With r2SCAN+rVV10, we obtain for Ag3SnTe4 (I-42m) an elastic shear modulus of 9 GPa and a Young's modulus E of 25 GPa.